crystal & case & functional & remark & mean phonon-defect scattering rate from the mass change alone (2 THz) [ns⁻¹] & mean phonon-defect scattering rate from the mass change alone (3 THz) [ns⁻¹] & mean phonon-defect scattering rate from the mass change alone (4 THz) [ns⁻¹] & mean phonon-defect scattering rate from the mass change alone (6 THz) [ns⁻¹] & mean phonon-defect scattering rate from the mass change alone (8 THz) [ns⁻¹] & mean phonon-defect scattering rate from the mass change alone (12 THz) [ns⁻¹] \\
\hline
3C-SiC & niobium atom occupying a silicon lattice site, charge +1, defect conc. 1E20 cm-3, w/o free-carrier scattering & HSE06 (partly with r2SCAN force constants) + T-matrix and Boltzmann transport & the same calculation in r2SCAN missed its lab check on dopants that give free carriers; from a small supercell, whose images affect the defect strongly & 0.42 & 3.0 & 16 & 300 & 99 & 56 \\